* cubic calcium fluoride, P_F: r2SCAN shortest P–F bond length, q = +6 1.61 Å, distance of the P atom from the lattice site, charge +6 0.01 Å, shortest P–F bond length, q = +4 1.66 Å, distance of the P atom from the lattice site, charge +4 1.96 Å, shortest P–F bond length, q = +2 1.75 Å, distance of the P atom from the lattice site, charge +2 0.22 Å
* rutile magnesium fluoride [P42/mnm, #136], P_i: r2SCAN shortest P–F bond length, q = +5 1.61 Å, shortest P–F bond length, q = +3 1.58 Å, shortest P–F bond length, q = +2 1.69 Å, shortest P–F bond length, q = +1 1.84 Å, shortest P–F bond length, q = 0 1.65 Å, shortest P–Mg bond length, q = -2 2.40 Å